Calculated properties

With r²SCAN, we obtain for an O atom (bonded to 2 In and 1 Ga; to 1 In, 1 Ga and 1 Zn without the defect; 2.96 Å from the defect) at interstitial H (charge -1; as H on metal; nearest metals Ga at 1.5 Å and In at 3.3 Å) in low-density a-InGaZnO$_4$ model with ρ = 4.75 g·cm⁻³ (remark: such values missed their lab check; a learned potential made the glass; usually not the lowest form at this charge) a quadrupole coupling C_Q of ¹⁷O of 3.64 MHz and a field-gradient asymmetry η of 0.83.